orthorhombic Co1 Mn1 Ni1 Pt1 (space group Pmmm) / SevenNet-l3i5 (machine-learned potential) / bulk modulus B0: 155 GPa